Simulation summary

- BaSrZr2O6 (Pmma), Pmma order with 67% unlike pairs: LAK (remark: doubtful: it includes the strain energy of another functional's geometry) energy relative to the Imm2 order 2.240 meV/atom
- monoclinic Cu2GeS3 (Cc): MS0 (remark: doubtful: it includes the strain energy of another functional's geometry) energy relative to the Imm2 order -1.716 meV/atom
- triclinic Li2GeTe3 (P1): HSE12 (remark: doubtful: it includes the strain energy of another functional's geometry) energy relative to the Imm2 order 48.33 meV/atom
- orthorhombic CsRbNa2SeS (Pmm2): PET-MAD-S 1.6 (machine-learned potential) energy relative to the Imm2 order 3.354 meV/atom
- monoclinic Ag3Pd5 (C2/m), C2/m order with 54% unlike pairs: r²SCAN energy relative to the Imm2 order -0.823 meV/atom
- monoclinic ZrTiAs2Se2 (C2/m): LDA (VWN) (remark: doubtful: it includes the strain energy of another functional's geometry) energy relative to the Imm2 order 0.842 meV/atom
- monoclinic W2SSe3 (C2/m): GFN1-xTB (tight binding) energy relative to the Imm2 order 5.972 meV/atom
- monoclinic Sn3SSeTe (C2), C2 order with 71% unlike pairs: r2SCANh (remark: doubtful: it includes the strain energy of another functional's geometry) energy relative to the Imm2 order -5.904 meV/atom
- RbKMg2BiSb (Amm2): HSE06 (remark: doubtful: it includes the strain energy of another functional's geometry) energy relative to the Imm2 order 0.177 meV/atom
- LaYAl2O6 (Pmma), Pmma order with 67% unlike pairs: LDA (remark: doubtful: it includes the strain energy of another functional's geometry) energy relative to the Imm2 order 4.693 meV/atom